| Formula | Symmetry | Method | Volume [Å³/atom] |
|---|---|---|---|
| GaAlTeO6 | P-421m | PET-MAD-S 1.6 (machine-learned potential) | 10 |